| Formula | Case | Functional | Remark | Result |
|---|---|---|---|---|
| cubic BAs | Br-for-As substitution | DD-RSH-CAM | - | nearest-neighbor Br-B distance (charge state +2) 2.26 Å; off-centre displacement of the Br atom at charge +2 0.05 Å; nearest-neighbor Br-B distance (charge state +1) 2.19 Å; off-centre displacement of the Br atom at charge +1 0.07 Å |
| amorphous In-Ga-Zn oxide (In:Ga:Zn = 1:4:1) | Ga atom (bonded to 4 O; 3.84 Å from the defect) at an O vacancy holding two H (charge +2; as one H on metal and a hydroxyl; the missing O was bonded to 1 In, 1 Ga and 1 Zn; nearest metals Ga at 2.0 Å, In at 2.2 Å, Zn at 2.2 Å, Ga at 3.2 Å and Ga at 3.8 Å) | r²SCAN | not checked against measurements; a learned potential made the glass; without the cell's charged background, about 0.2 eV higher per unit of positive charge; with the core hole its sign may differ | initial-state Ga 1s core-level binding energy shift relative to the Ga average in the defect-free film -0.17 eV; initial-state Ga 1s core-level shift (CLS) from the same atom's binding energy in the pristine structure -0.14 eV |
| amorphous indium zinc oxide with an atomic In:Zn ratio of 1:1 | O atom (bonded to 1 In and 3 Zn; 3.66 Å from the defect) at an O vacancy (charge 0; the missing O was bonded to 1 In and 3 Zn; nearest metals In at 1.9 Å, Zn at 2.0 Å, Zn at 2.3 Å, Zn at 2.4 Å and In at 2.9 Å) | LAK on r²SCAN geometries | such values missed their lab check; a learned potential made the glass; it may ionize in a larger cell | ¹⁷O quadrupolar coupling constant C_Q 1.69 MHz |
| cleavage of MoO₂Br₂* into MoOBr₂* + O* on a tetragonal MoSi₂(112) slab terminated by Si and pre-covered by 6.5 CH₃ per nm² | surface cell area 1.24 nm² | harmonic transition-state theory on r²SCAN+rVV10//rev-vdW-DF2 | the same calculation in rev-vdW-DF2 missed its lab check on clean surfaces' barriers; the surface itself rearranges; the layer rearranges into a higher form than its reference, and a lower one may exist; it may split as it lands; the layer has a lower arrangement that the search missed; the saddle has no imaginary mode on a rigid slab; may include a further rebuilding of the surface; may be too fast, as any rise to the separated fragments isn't counted | log10 of the forward rate constant in s⁻¹ at 200 °C 10.4; log10 of the forward rate constant in s⁻¹ at 300 °C 10.8; log10 of the forward rate constant in s⁻¹ at 400 °C 11.1 |